Calculated properties

Pb6SSe4Te (space group P3m1), +1.2% biaxial strain in the (0001) plane | N12 | elastic strain energy: 1.645 meV/atom | average in-plane normal stress (+ tensile, − compressive): 0.815 GPa
InAl5P6 (space group C222, no. 21), -2.25% biaxial strain in the (001) plane | PET-MAD-S 1.6+D3(BJ) (machine-learned potential) | elastic strain energy: 8.028 meV/atom | average in-plane normal stress (+ tensile, − compressive): -2.838 GPa
B2NSb, 2D sheet, +0.75% biaxial strain in its plane | PET-MAD-S 1.6 (machine-learned potential) | elastic strain energy: 1.145 meV/atom | avg. in-plane σ2D (tension > 0): 0.739 N/m
Zr3ReAl3Si2 (space group P-62m, no. 189), +3% uniaxial strain along [0001], other dimensions held | PET-OMAD-S (machine-learned potential) | elastic strain energy: 10.38 meV/atom | longitudinal stress in uniaxial tension (+) or compression (−): 6.330 GPa
Sr2Au2PAs (space group P-6m2, no. 187), +1.2% uniaxial strain along [11-20] | PBEsol+D3 | elastic strain energy: 1.325 meV/atom | longitudinal stress in uniaxial tension (+) or compression (−): 1.529 GPa
YMn2SnSi (space group I4mm, no. 107), +1% uniaxial strain along [110] | PET-OMat-S (machine-learned potential) | elastic strain energy: 0.850 meV/atom | longitudinal stress in uniaxial tension (+) or compression (−): 1.468 GPa
SnZrO3 (space group Amm2, no. 38), +0.5% biaxial strain in the (010) plane | PET-OMat-S (machine-learned potential) | elastic strain energy: 0.437 meV/atom | average in-plane normal stress (+ tensile, − compressive): 0.922 GPa
Ba3Sr5Ti8O24 (space group P4/mmm, no. 123), +3% biaxial strain in the (110) plane, other dimensions held | PET-OMat-S+D3(BJ) (machine-learned potential) | elastic strain energy: 22.33 meV/atom | average in-plane normal stress (+ tensile, − compressive): 9.064 GPa